Calculated properties

Within harmonic transition-state theory on optB88-vdW//rev-vdW-DF2, the reaction Ir(Cp)* → Ir(cyclo[CCHCHCHCH])* + H* on Si-terminated IrSi(011) (axes b < a < c) (remark: the same calculation in rev-vdW-DF2 missed its lab check on barriers) is found to have a base-10 logarithm of the forward reaction rate constant in s⁻¹ at 200 °C of -3.3, a base-10 logarithm of the forward reaction rate constant in s⁻¹ at 300 °C of -0.6, a base-10 logarithm of the forward reaction rate constant in s⁻¹ at 400 °C of 1.3 and a log10 of the reverse rate coefficient in s⁻¹ per surface site at 300 °C, for unit coverages of the reacting species of 3.8.

gaseous TaCl4(NHMe) (name: tetrachloro(methylamido)tantalum) was studied in ωB97X-D3(BJ), where its largest chlorine–tantalum–nitrogen bond angle equals 118 °.

Within r2SCAN-D4//ωB97X-D3(BJ), F atom elimination from AsHF upon gas-phase electron capture to leave the AsH⁻ anion (remark: not checked against measurements) is found to have a thermodynamic threshold (T = 0 K) of 3.18 eV.

dissociation of adsorbed BBB into adsorbed B2 and an adsorbed B atom on Ni-terminated δ-Ni$_{2}$Si(100) (axes b < a < c) was studied in harmonic transition-state theory on rev-vdW-DF2 (remark: this method missed its lab check on barriers; the saddle has no imaginary mode on a rigid slab; the surface itself rearranges), where its base-10 logarithm of the forward reaction rate constant in s⁻¹ at 200 °C equals 5.9, its base-10 logarithm of the forward reaction rate constant in s⁻¹ at 300 °C equals 7.1, its base-10 logarithm of the forward reaction rate constant in s⁻¹ at 400 °C equals 8.0 and its log10 of the reverse rate coefficient in s⁻¹ per surface site at 300 °C, for unit coverages of the reacting species equals 12.0.

Within rev-vdW-DF2//r2SCAN+rVV10, tricarbonyl(trimethylenemethane)ruthenium adsorbed on a full inhibitor layer of methanethiol (bound by MeSH → CH3S* + ½ H2; 6.2 per nm²) on clean TiN(100) (1.78 nm² cell) (remark: not checked against measurements) is found to have a molecular ΔE$_{ads}$ (negative for binding) of -0.39 eV.

CH adsorbed on Si-terminated NbSi2(10-12) was studied in rev-vdW-DF2, where its closest C(ads)–Si(surf) contact equals 1.83 angstrom, its closest C(ads)–Nb(surf) contact equals 2.31 angstrom and its C-H bond length of the adsorbed species equals 1.10 angstrom.

Within rev-vdW-DF2, CH* on Ni/Si-terminated NiSi(111) (1.16 nm² cell) (remark: not checked against measurements; the surface itself rearranges) is found to have an average formation energy per adsorbate at a coverage of 6.9 nm⁻², relative to gas-phase CH$_{4}$ and H$_{2}$ of 1.22 eV, an average formation energy per adsorbate at a coverage of 10.4 nm⁻², relative to gas-phase CH$_{4}$ and H$_{2}$ of 1.33 eV, an average formation energy per adsorbate at a coverage of 11.2 nm⁻², relative to gas-phase CH$_{4}$ and H$_{2}$ of 1.42 eV and an average formation energy per adsorbate at a coverage of 12.1 nm⁻², relative to gas-phase CH$_{4}$ and H$_{2}$ of 1.56 eV.

Within PW6B95-D3(BJ)//ωB97X-D3(BJ), the reactant complex of the gas-phase protolysis MoH2Cp2 + HI → MoH2CpI + CpH (singlet) (remark: not checked against measurements) is found to have a ΔH(298 K) relative to separated reactants of -31.6 kJ mol⁻¹.

the gas-phase dissociative ionization e⁻ + NHEt → CH2=NH + CH3⁺ + 2 e⁻ (parent molecule: ethylaminyl radical) was studied in B2GP-PLYP-D3(BJ)//ωB97X-D3(BJ) (remark: not checked against measurements), where its thermodynamic threshold (T = 0 K) equals 10.61 eV.

Within RPBE at r2SCAN's lattice, a nearest-neighbor $\mathrm{Al_{Si}}$–$\mathrm{H_{i}}$ pair in beta-N$_{4}$Si$_{3}$ (charge 0, C1 symmetry, local vibrational mode: the highest of 5, mainly a stretch of N-H) (remark: rough, as the stretch pulls hard on its neighbours) is found to have an ω$_{harm}$ of 2620 1/cm.

Within r2SCAN+rVV10//rev-vdW-DF2, H atom transfer from adsorbed CH$_{3}$NC(CH$_{3}$)NCH$_{2}$ to the Al-terminated RuAl(100) surface, leaving CH$_{3}$NC(CH$_{3}$)NCH* (remark: not checked against measurements) is found to have a reaction energy E$_{rxn}$, non-interacting separate adsorbates of 1.00 eV.

rutile TiO2 with 1 Hf for Ti in 8 formula units ((110) film at 0% biaxial strain, space group C2/m, the ideal rutile cell's axes a ≤ b) was studied in PBEsol on r2SCAN+rVV10 geometries (remark: not checked against measurements; for one orientation of the dopants), where its mean Z*$_{aa}$(O) equals -3.00 e, its average Born effective charge of O along the b axis equals -3.00 e and its average Born effective charge of O along the c axis equals -3.67 e.